With PET-OMAD-S (machine-learned potential), we obtain for a neutral missing tantalum atom (site 2 of 2) in Nb2Ta4HfC7 [C2/m, No. 12] (relative to the pure elements, supercell of 28 atoms) an energy of formation of 4.93 eV.

With HSE06, we obtain for a neutral yttrium antisite on the bismuth site in BiYK2S4 [P2/m, No. 10] (relative to the pure elements, supercell of 32 atoms) (remark: doubtful: it includes the strain energy of another functional's geometry) an energy of formation of -5.07 eV.

Calculations on a neutral missing platinum atom (site 1 of 4) in Pd2Pt9Ti [P4/mmm, No. 123] (relative to the pure elements, supercell of 24 atoms) with r2SCAN+SOC (remark: doubtful: it includes the strain energy of another functional's geometry) yield an energy of formation of 1.54 eV.

With MACE-MPA-0 (machine-learned potential), we obtain for a neutral nitrogen antisite on the carbon site (next to 3 Ti and 3 W) in WTi4C4N [R-3m, No. 166] (relative to the pure elements, supercell of 40 atoms) an energy of formation of -0.97 eV.

Calculations on a neutral missing platinum atom (next to 4 Pt and 8 Zn) in Zn2AuPt3 [P4/mmm, No. 123] (relative to the pure elements, supercell of 24 atoms) with r2SCAN+rVV10 yield an energy of formation of 1.31 eV.

Calculations on a neutral zinc interstitial in ZnCd3S4 [Amm2, No. 38] (relative to the pure elements, supercell of 32 atoms) with r2SCAN yield an energy of formation of 2.49 eV.

With r2SCAN, we obtain for a neutral missing silicon atom in Cu3SiTe4 [I-42m, No. 121] (relative to the pure elements, supercell of 32 atoms) an energy of formation of 1.85 eV.

Calculations on a neutral missing indium atom (site 4 of 4) in In8As7Sb [R3, No. 146] (relative to the pure elements, supercell of 32 atoms) with PBEsol yield an energy of formation of 1.66 eV.

With HSE06, we obtain for a neutral Sn vacancy in CaYPt4Sn2 [P-6m2] (32-atom cell, from the pure elements) (remark: doubtful: it includes the strain energy of another functional's geometry) an energy of formation of 2.94 eV.

With BEEF-vdW, we obtain for a neutral missing platinum atom (6-fold site) in Pt8LaBaB2 [P6/mmm, No. 191] (relative to the pure elements, supercell of 36 atoms) (remark: doubtful: it includes the strain energy of another functional's geometry) an energy of formation of 0.44 eV.

With r2SCAN+SOC, we obtain for a neutral missing nitrogen atom (site 3 of 4) in Nb2Zr3Hf3N8 [C2/m, No. 12] (relative to the pure elements, supercell of 48 atoms) (remark: doubtful: it includes the strain energy of another functional's geometry) an energy of formation of 3.65 eV.

With LDA, we obtain for a neutral tin interstitial in Sn3InAg12 [P4/mmm, No. 123] (relative to the pure elements, supercell of 32 atoms) (remark: doubtful: it includes the strain energy of another functional's geometry) an energy of formation of 1.57 eV.

Calculations on a neutral scandium antisite on the magnesium site (site 1 of 3) in Sc4Mg5Ca [P4/mmm, No. 123] (relative to the pure elements, supercell of 40 atoms) with PBEsol yield an energy of formation of 0.50 eV.

Calculations on a neutral missing ruthenium atom in AlRuCrHf [F-43m, No. 216] (relative to the pure elements, supercell of 32 atoms) with LAK (remark: doubtful: it includes the strain energy of another functional's geometry) yield an energy of formation of 3.22 eV.

With r2SCAN, we obtain for a neutral In vacancy (site 5 of 5) in In5GaP5Sb [Pmm2] (24-atom cell, from the pure elements) an energy of formation of 4.53 eV.

With rev-vdW-DF2, we obtain for a neutral lithium interstitial defect in Ge6STe5 [P1, No. 1] (relative to the pure elements, supercell of 24 atoms) (remark: doubtful: it includes the strain energy of another functional's geometry) an energy of formation of -0.07 eV.